First-principles data

K1 Nd1 O2 (space group R-3m), (10-10) in-plane biaxial strain of +1.5%; DFT-PBEsol; average volume per atom 17.3 A^3/atom
Ag1 Cl1 H2 O1 (space group Pmma), (001) in-plane biaxial strain of -2%; DFT-PBEsol; average volume per atom 13.1 A^3/atom
Mg1 Se2 (space group Pnnm); DFT (LDA); average volume per atom 22.1 A^3/atom
C8H18N2Te4 (space group C2/m), +1.5% biaxial strain in the (100) plane; rVV10; average volume per atom 13.6 A^3/atom
Ag2 Ca3 Ga1 (space group P4/mmm); HISS; average volume per atom 26.1 A^3/atom
Co2 Cu2 Ni1 (space group P-1), P-1 chemical order, 61% hetero-pairs; DFT-PBEsol; average volume per atom 10.8 A^3/atom
Ge4 Pd3 Ru1 (space group Pm), (001) in-plane biaxial strain of +3%; DFT-PBEsol; average volume per atom 15.8 A^3/atom
TlYbO2 (space group R-3m); MACE-MPA-0 (machine-learned potential) (remark: doubtful: it relaxed to a cell whose proportions differ from the given one's by over 8%); average volume per atom 14.9 A^3/atom
C10H6Br2AgI4N2 (space group P-1), P = 2 GPa; r2SCAN+D3(BJ); average volume per atom 16.2 A^3/atom
Zr6GaSi (space group P-6m2); PET-OMAD-S (machine-learned potential); average volume per atom 19.6 A^3/atom
Hg1 Pt2 Sc1 (space group P4/mmm); WC; average volume per atom 17.1 A^3/atom
Cu2 Hg1 Pb1 Se2 Te2 (space group C2); DFT-r2SCAN; average volume per atom 28.3 A^3/atom
Al1 Co4 Ga3 (space group R-3m), P = 1.5 GPa; PET-MAD-S 1.6 (machine-learned potential); average volume per atom 11.3 A^3/atom
Hf3SSeTe4 (space group P3m1), +1.6% biaxial strain in the (0001) plane; r2SCAN+D3(BJ); average volume per atom 29.0 A^3/atom
Co1 Fe5 Ni2 Pd2 (space group P4/mmm), (001) in-plane biaxial strain of +2%; DFT-r2SCAN; average volume per atom 12.5 A^3/atom
Zn2In2GaGe (space group P1), -1.6% biaxial strain in the (001) plane; PET-MAD-S 1.6 (machine-learned potential) (remark: doubtful); average volume per atom 19.8 A^3/atom
B2 Br3 I3 (space group P-6), P = 1 GPa; rev-vdW-DF2; average volume per atom 32.0 A^3/atom
Ge1 Si1 Sn2 (space group R-3m); GFN1-xTB (tight binding); average volume per atom 27.6 A^3/atom
Fr2KI3 (space group P-3m1), P3m1 order with 17% unlike pairs; DFT-PBEsol; average volume per atom 53.2 A^3/atom
Nb1 Ni2 Ti1 Zn2 (space group P-3m1), (0001) in-plane biaxial strain of -1.5%; DFT-PBEsol; average volume per atom 12.9 A^3/atom
Cs2 Pd1 S2 (space group Cmc21); DFT-PBEsol; average volume per atom 28.9 A^3/atom
Ag2 Li1 Nb1 Se4 (space group P-42m); DFT-r2SCAN; average volume per atom 30.0 A^3/atom
Zr2Co2GeSb (space group I-42d); MACE-MPA-0 (machine-learned potential); average volume per atom 17.9 A^3/atom
As2 S1 Se2 (space group R-3m); rev-vdW-DF2; average volume per atom 22.2 A^3/atom